{"compound": "tetragonal Pa₃Bi", "space_group": "I4/mmm, No. 139", "system": "(112) face", "method": "r2SCAN+rVV10", "E_vac − EF [eV]": 3.56}
{"compound": "orthorhombic Ce₄B₂C₃N", "space_group": "Amm2, No. 38", "method": "r2SCAN+rVV10", "calculated density [g/cm3]": 7.13, "decomposition energy ΔEd (compound minus competing phases) [meV/atom]": 51, "atomization energy per atom [eV/atom]": 6.49, "density of states at the Fermi energy [per eV per atom]": 0.35}